Calculations on the hafnium–hydrogen complex (Hf_Ge–H_i) in hexagonal GeO2 (charge +1, atom: Ge with 4 O at 1.72 to 1.83 Å, 2.3 Å from the defect) with HSE06 ΔSCF on r²SCAN geometries (remark: such values missed their lab check) yield a core-level Ge 2p binding-energy shift (relative to the perfect crystal) of 1.17 eV.

Calculations on an O atom (bonded to 1 In and 2 Ga; 3.74 Å from the defect) at an O vacancy holding one H (charge +1; as H on metal; the missing O was bonded to 1 In and 2 Ga; nearest metals Ga at 2.1 Å, In at 2.5 Å, Ga at 2.6 Å, Ga at 3.2 Å and Ga at 3.4 Å) in amorphous 1:4:1 indium-gallium-zinc oxide with DFT (r2SCAN) (remark: not checked against measurements; a learned potential made the glass; without the cell's charged background, about 0.2 eV higher per unit of positive charge; with the core hole its sign may differ) yield an initial-state O 1s binding-energy shift (relative to its element's mean in the defect-free film) of 0.55 eV and an initial-state O 1s binding-energy shift (relative to the same atom without the defect) of 0.02 eV.